First-principles data

1. ZnCuZrHf [P4mm]: PET-OMat-S (machine-learned potential) (remark: without LO-TO splitting) ω_max(Γ) 175 cm^-1
2. Al2Ag4La [I4/mmm]: PET-OMat-S (machine-learned potential) lowest optical-branch frequency at the BZ center (negative for an imaginary mode) 37.67 cm^-1
3. MnRb2Cl5Br [I4mm]: DFT-HSE06 net magnetization 0.3 μB per atom
4. Y2ScSi6 [P6/mmm]: DFT-HSE06 calculated band gap 0.0 eV
5. NiLiMg2 [P4/mmm]: rMS-RPBEl calculated band gap 0.0 eV
6. SnCdLi2S3Se [Cm]: PET-OMat-S+D3(BJ) (machine-learned potential) atomic volume 23 Å^3/atom
7. CuK4CsO2S [P4/mmm]: evGW0@r²SCAN calculated minimum direct energy gap 2.959 eV
8. YLaGeSe [R3m]: OFR2 E_form -1.6 eV per atom
9. NbSnBa2O6 [Fm-3m]: DFT-PBEsol electronic density of states near the Fermi level (within about 0.2 eV) 0.184 states/eV per atom, isotropic shear modulus μ (Hill approximation) 64.42 GPa, isotropic Young's modulus in the Voigt–Reuss–Hill (VRH) scheme 167.3 GPa, second-order elastic constant C11 252.3 GPa, second-order elastic constant C12 81.08 GPa, second-order elastic constant C44 53.19 GPa
10. GaIn2Hf [I-4m2]: OFR2 atomic volume 20 Å^3/atom
11. MgZnRh2N2 [P4/mmm]: SG4 E_form 0.0 eV per atom
12. Sr2MnTeO6 [I4/m]: DFT-r2SCAN (remark: not the ground state; without LO-TO splitting) ω_max(Γ) 682 cm^-1
13. CdAg2GeS2Se2 [Fmm2]: DFT-r2SCAN calculated band gap 0.5 eV
14. Ta6Cr2FeCo3 [Immm]: DFT-HSE06 atomic volume 15 Å^3/atom
15. InLuO2F2 [Pc]: r²SCAN+D4 atomic volume 13 Å^3/atom
16. BaAg2HfSe4 [I222]: DFT-PBEsol bulk modulus 36 GPa
17. TiOs2Sn [Fm-3m]: DFT-HSE06 lowest optical-branch frequency at the BZ center (negative for an imaginary mode) 185.1 cm^-1
18. BSe [R-3m]: r²SCAN+rVV10 E_form -0.2 eV per atom
19. Hf2Pb [I4/mcm]: DFT-r2SCAN (remark: without LO-TO splitting) ω_max(Γ) 206 cm^-1
20. AlMo4GeC2 [P-6m2]: DFT-PBEsol electronic density of states near the Fermi level (within about 0.2 eV) 0.560 states/eV per atom, isotropic shear modulus μ (Hill approximation) 107.3 GPa, isotropic Young's modulus in the Voigt–Reuss–Hill (VRH) scheme 275.6 GPa, second-order elastic constant C11 328.2 GPa, second-order elastic constant C12 111.7 GPa, second-order elastic constant C13 173.0 GPa
21. In4P2AsSb [P3m1]: DFT-r2SCAN lowest optical-branch frequency at the BZ center (negative for an imaginary mode) 31.96 cm^-1
22. RbC2N2Br [C2/m], (001) plane strained biaxially by -0.75%: GW (G0W0@HSE06) calculated minimum direct energy gap 8.776 eV
23. NiCuAs [F-43m]: DFT-PBEsol electronic density of states near the Fermi level (within about 0.2 eV) 0.554 states/eV per atom, Fermi-surface average of v_F 6.672 10⁵ m/s, isotropic shear modulus μ (Hill approximation) 15.97 GPa, isotropic Young's modulus in the Voigt–Reuss–Hill (VRH) scheme 46.23 GPa, second-order elastic constant C11 162.1 GPa, second-order elastic constant C12 138.5 GPa
24. RuCdF6 [R-3]: DFT-r2SCAN density ρ 4.886 g/cm³